Computed values

optB86b-vdW predicts that a bilayer of BiTeI (I-Bi-Te from the bottom) on BiTeI (Te-Bi-I from the bottom) sliding from AbC AcB to AbC BaC stacking (sites lettered from the bottom, anions in capitals) (remark: not checked against measurements; sensitive to the choice of valence shells) has an interlayer binding energy E_b of 16.37 meV Å⁻², a sliding energy barrier of 17.92 meV per unit cell, an areal sliding energy barrier of 1.098 meV Å⁻² and a peak interlayer shear stress τ_max of 222 MPa.
optB86b-vdW gives a van der Waals stack of 4 WS₂ monolayers arranged as AbA/BcB/CbC/BaB (sites lettered from the bottom, anions in capitals) (remark: not checked against measurements; this method probably binds layers somewhat too strongly) an E_b per interface of 25.16 meV Å⁻².
optB86b-vdW gives a stack of MoS2, WS2 and WS2 (bottom to top) in AbA CaC BcB stacking (sites lettered from the bottom, anions in capitals, strained to a common lattice) (remark: not checked against measurements; this method probably binds layers somewhat too strongly) an E_b per interface of 25.03 meV Å⁻².
DFT (LDA) predicts that a bilayer of GaSe-type GaInSe2 (Se-Ga-In-Se from the bottom) on ZrSe2 sliding from AbC AbbA to AbC BccB stacking (sites lettered from the bottom, anions in capitals, strained to a common lattice) (remark: not checked against measurements; the LDA lacks long-range dispersion) has an interlayer binding energy (in AbC AbbA stacking) of 12.51 meV/Å².
DFT (LDA) gives a 3-layer stack of α-In2Se3-type Ga2Se3 (fourfold side down) in AbBcA BcCaB CaAbC stacking (sites lettered from the bottom, anions in capitals) (remark: not checked against measurements; rough, as the gap is nearly or fully closed; the LDA lacks long-range dispersion) an E_b per interface of 11.39 meV Å⁻².
optB86b-vdW predicts that a 5-layer stack of MoS₂ in AbA BcB CaC AbA CaC stacking (sites lettered from the bottom, anions in capitals) (remark: not checked against measurements; this method probably binds layers somewhat too strongly) has an E_b per interface of 25.23 meV Å⁻².
r2SCAN+rVV10 gives 4-layer GaS with AbbA CaaC AccA CaaC stacking (sites lettered from the bottom, anions in capitals) (remark: not checked against measurements) an E_b per interface of 15.60 meV Å⁻², a potential step (top vacuum minus bottom vacuum) of 9.8 mV and a P_2D (out of plane, positive upward) of 0.087 pC/m.
rev-vdW-DF2 predicts that a parallel bilayer of MgCl2 on SnS2 sliding from AbC AbC to AbC BcA stacking (sites lettered from the bottom, anions in capitals, strained to a common lattice) (remark: not checked against measurements; this method probably binds layers somewhat too strongly) has an interlayer binding energy per unit area in AbC AbC stacking of 13.54 meV Å⁻², a ΔE_slide out of AbC AbC stacking of 12.00 meV per unit cell, a sliding energy barrier per unit area, starting from AbC AbC stacking of 1.034 meV Å⁻² and an interlayer slip barrier from AbC BcA stacking of 10.26 meV per unit cell.
DFT (LDA) gives a parallel bilayer of MoSi₂N₄ sliding from AbBcBbA BcCaCcB to AbBcBbA CaAbAaC stacking (at -2% biaxial strain, sites lettered from the bottom, anions in capitals) (remark: not checked against measurements; the LDA lacks long-range dispersion) an interlayer binding energy E_b of 8.54 meV Å⁻².
optB86b-vdW predicts that a bilayer of GaSe-type GaInS2 (S-Ga-In-S from the bottom) on HfSe2 sliding from AbC AbbA to AbC BccB stacking (sites lettered from the bottom, anions in capitals, strained to a common lattice) (remark: not checked against measurements; sensitive to the choice of valence shells) has an interlayer binding energy (in AbC AbbA stacking) of 20.83 meV/Å², a sliding barrier out of AbC AbbA stacking of 27.01 meV per unit cell, an areal sliding barrier from AbC AbbA stacking of 2.246 meV Å⁻², an E_barrier for interlayer sliding out of AbC BccB stacking of 6.74 meV per unit cell and a peak interlayer shear stress (out of AbC AbbA stacking) of 456 MPa.
DFT (LDA) gives an antiparallel CdCl₂/ZrSe₂ heterobilayer (CdCl₂ on top) sliding from AbC AcB to AbC BaC stacking (sites lettered from the bottom, anions in capitals, strained to a common lattice) (remark: not checked against measurements; the LDA lacks long-range dispersion) an interlayer binding energy density in AbC AcB stacking of 9.10 meV Å⁻².
DFT (LDA) gives a bilayer of H-WSeTe (Te-W-Se from the bottom) on H-WSeTe (Se-W-Te from the bottom) sliding from AbA BcB to AbA CaC stacking (sites lettered from the bottom, anions in capitals) (remark: not checked against measurements; the LDA lacks long-range dispersion) an interlayer binding energy E_b of 12.32 meV Å⁻².
rev-vdW-DF2 predicts that 1L AlSe (GaSe type) on polar 1L Ga₂Se₃ (α-In₂Se₃ type) (1×1 on 1×1 cells, the polar layer strained to fit, the polar layer's dipole away from GaSe-type AlSe, which lies on its sixfold side) (remark: not checked against measurements; sensitive to the choice of valence shells) has an interlayer binding energy E_b of 17.15 meV Å⁻² and an interlayer distance between facing atomic planes of 3.170 Å.